compound, symmetry, theory, result
BaPbHf₂Se₂S₄, Pmn2₁, HSEsol, total (electronic + ionic) dielectric constant 45.5
Ba3MgTe2S3, P21, r²SCAN's bands fitted to HSE06's (with spin-orbit coupling), Eg of the adopted band structure in HSE06 with spin-orbit interaction 1.31 eV
CaMg₂Bi₂, P3̄m1, HSE06 hybrid DFT, ΔHf -0.68 eV/atom
Ba₃PbS₄, Pm3̄m, r²SCAN+rVV10, magnetic moment per atom 0.00 μB/atom